At the r2SCAN level, PdCuSnSb in P3m1, no. 156 (remark: without LO-TO splitting) shows a highest zone-center phonon of 216 cm-1.
At the PBEsol level, Ga2AlNAs2 in I-4m2, no. 119 (remark: without LO-TO splitting) shows a highest zone-center phonon of 456 cm-1.